Simulation summary

* orthorhombic PbZrO3, As interstitial: r2SCAN with HSE06 band edges (remark: a lower state may be missing; an unsure finite-size correction; such peaks were too low in GaN) emission peak if radiative (electron capture at charge +5) 1.16 eV
* zinc-blende GaAs in F-43m, Si on As's site next to a vacancy of As, in its lowest form at each charge: DD-r2SCAN relaxation volume (charge +2, Fermi level at the valence band top) 20.4 Å³, relaxation volume (charge +2, Fermi level at the conduction band bottom) 56.9 Å³, slope of the formation energy with tensile biaxial strain in the (001) plane (charge +2, Fermi level at the valence band top, minimum over orientations) -117 meV/%, slope of the formation energy with tensile biaxial strain in the (001) plane (charge +2, Fermi level at the valence band top, maximum over orientations) -94 meV/%, slope of the formation energy with tensile strain under uniaxial stress along [110] (charge +2, Fermi level at the valence band top, minimum over orientations) -59 meV/%, slope of the formation energy with tensile strain under uniaxial stress along [110] (charge +2, Fermi level at the valence band top, maximum over orientations) -39 meV/%
* 1L MoS2 + 1.4 F nm⁻², recoil ejection of F from the surface, 1.40 nm² slab at 0 K, outermost F launched along the outward normal, 1 bond to substrate S: r2SCAN molecular dynamics (remark: not checked against measurements; the fragment may still share charge with the slab where its flight was stopped; from the kinematics of one elastic head-on hit from behind, so not a sputtering threshold) minimum He ion energy to give the threshold recoil 4.58 eV, minimum Ne ion energy to give the threshold recoil 2.64 eV, minimum Ar ion energy to give the threshold recoil 3.02 eV, minimum Kr ion energy to give the threshold recoil 4.37 eV, minimum Xe ion energy to give the threshold recoil 5.97 eV, minimum electron energy to give the threshold recoil 22.3 keV
* quartz (SiO2) in P3221, S incorporated on the O sublattice paired with Zr incorporated on the Si sublattice, charge +3, spin 1/2, about C1 symmetry, nucleus: S with 1 O at 1.58 Å and 1 Si at 2.34 Å, part of the defect and with the most spin: PBEsol on HSE06 geometries (remark: the sign means little, as η is near 1) quadrupole coupling eQVzz/h of ³³S 34.1 MHz
* initially bare NiSi(010) surface (Pnma, shortest axis b) at an adsorbed O coverage of 28.3 nm⁻², surface unit cell of 1.13 nm²: r2SCAN+rVV10 (remark: a rebuilt layer, which a real surface needn't reach; r2SCAN+rVV10's magnetism here may be an artefact; the starting surface has a lower form) number of broken back bonds in the cell 101
* Ru(0001)-(2×2)-O (hcp hollow, 1/4 ML), band of the C-H stretch of CH3 bonded to N (the 3rd highest in wavenumber of 4 such; one mode per cell) at the reacting site after the step Hf(NMe2)4 → Hf(NMe2)3* + NMe2*, 1.0 nm² supercell: r2SCAN+rVV10 (remark: such values missed their lab check in r2SCAN+rVV10; the product may have lower forms) harmonic wavenumber 2829 cm-1, anharmonic wavenumber (Morse estimate) 2702 cm-1, harmonic wavenumber with D in place of H 2048 cm-1
* Si0.5Ge0.5(100), with OH on each dimer's Si and H on its Ge, on alternate sides of the row, F atom (in F4S, which has no bond to the surface; bonded to S; accepting an H bond from O; one of 2 alike) of reacted SF6 (split into F4S (with no bond to the surface) and 2 × F (on Si)), coverage 0.82 per nm²: PBEsol ΔSCF on r2SCAN+rVV10 geometries (remark: not checked against measurements; one random arrangement of the alloy; other products may be lower; less sure, as electrons probably drifted into a level that the hole pulls down) core-level F 1s binding-energy shift (relative to F bonded to S in gaseous SF6) -4.82 eV
* SiC in P63mc, N_Si at the C core of the vacancy-type Frank partial, 4H polytype, b = 1/4[0001], line direction ⟨11-20⟩, fault plane (0001), lowest-energy core found, one defect every 12.3 Å along the line: r²SCAN (remark: this method missed its lab check in Si; the clean core has a lower form, which was corrected for) binding energy to the dislocation (positive if they attract, Fermi level 0.57 eV above the valence band) 3.92 eV, binding energy to the dislocation (positive if they attract, Fermi level 1.74 eV above the valence band) 4.04 eV